barium tantalum oxide BaTa2O6 (C2/m, no. 12), absolute temperature 300 K | r2SCAN | median free path ℓ of the phonons that carry heat 21 nm | v_median of heat-carrying phonons 2.4 km s⁻¹ | median phonon lifetime (heat-carrying modes) 9.9 ps
Ca2AlGeP (P21/m), at 600 K | r2SCAN | median free path ℓ of the phonons that carry heat 5.4 nm | v_median of heat-carrying phonons 2.8 km s⁻¹ | median phonon lifetime (heat-carrying modes) 1.7 ps
RhSb3S8 (R-3m, no. 166), absolute temperature 600 K | r²SCAN+rVV10 | median free path ℓ of the phonons that carry heat 21 nm | v_median of heat-carrying phonons 2.5 km s⁻¹ | median phonon lifetime (heat-carrying modes) 6.5 ps
CaMg5Bi4 (P-3m1), at 300 K | r²SCAN+rVV10 | median free path ℓ of the phonons that carry heat 13 nm | v_median of heat-carrying phonons 1.6 km s⁻¹ | median phonon lifetime (heat-carrying modes) 9.2 ps
Ba2ZnSbN (P21/m, no. 11), absolute temperature 300 K | r²SCAN+rVV10 | median free path ℓ of the phonons that carry heat 23 nm | v_median of heat-carrying phonons 1.9 km s⁻¹ | median phonon lifetime (heat-carrying modes) 11 ps
Rb2S2 (P-62m), at 300 K | r²SCAN+rVV10 | median free path ℓ of the phonons that carry heat 18 nm | v_median of heat-carrying phonons 1.7 km s⁻¹ | median phonon lifetime (heat-carrying modes) 9.5 ps
CrZr3S8 (R-3m), at 300 K | r²SCAN+rVV10 | median free path ℓ of the phonons that carry heat 64 nm | v_median of heat-carrying phonons 3.0 km s⁻¹ | median phonon lifetime (heat-carrying modes) 19 ps
alpha-MoO3 (Pnma), at 300 K | r²SCAN+rVV10 | median free path ℓ of the phonons that carry heat 15 nm | v_median of heat-carrying phonons 3.1 km s⁻¹ | median phonon lifetime (heat-carrying modes) 5.1 ps
strontium silver bismuth oxide Sr3AgBiO6 (R-3c, no. 167), absolute temperature 300 K | r2SCAN | median free path ℓ of the phonons that carry heat 11 nm | v_median of heat-carrying phonons 2.1 km s⁻¹ | median phonon lifetime (heat-carrying modes) 3.6 ps
arsenopyrite-type FeSbS, absolute temperature 600 K | r2SCAN | median free path ℓ of the phonons that carry heat 52 nm | v_median of heat-carrying phonons 3.4 km s⁻¹ | median phonon lifetime (heat-carrying modes) 14 ps
K3ScSb2O6 (P-3m1, no. 164), absolute temperature 300 K | r2SCAN | median free path ℓ of the phonons that carry heat 20 nm | v_median of heat-carrying phonons 2.8 km s⁻¹ | median phonon lifetime (heat-carrying modes) 7.1 ps
thallium holmium selenide TlHoSe2 (R-3m, no. 166), absolute temperature 600 K | r²SCAN+rVV10 | median free path ℓ of the phonons that carry heat 4.1 nm | v_median of heat-carrying phonons 1.6 km s⁻¹ | median phonon lifetime (heat-carrying modes) 2.9 ps
calcium tungsten oxide Ca3WO6 (R-3, no. 148), absolute temperature 300 K | r2SCAN | median free path ℓ of the phonons that carry heat 57 nm | v_median of heat-carrying phonons 3.0 km s⁻¹ | median phonon lifetime (heat-carrying modes) 18 ps
Zn4MnOS4 (Cm, no. 8), absolute temperature 600 K | r2SCAN | median free path ℓ of the phonons that carry heat 56 nm | v_median of heat-carrying phonons 2.8 km s⁻¹ | median phonon lifetime (heat-carrying modes) 20 ps
copper platinum tungsten oxide CuPtWO6 (Pc, no. 7), absolute temperature 600 K | r2SCAN | median free path ℓ of the phonons that carry heat 19 nm | v_median of heat-carrying phonons 2.8 km s⁻¹ | median phonon lifetime (heat-carrying modes) 5.7 ps
strontium magnesium molybdenum oxide Sr2MgMoO6 (I4/m, no. 87), absolute temperature 300 K | r2SCAN | median free path ℓ of the phonons that carry heat 2.1 nm | v_median of heat-carrying phonons 2.7 km s⁻¹ | median phonon lifetime (heat-carrying modes) 0.92 ps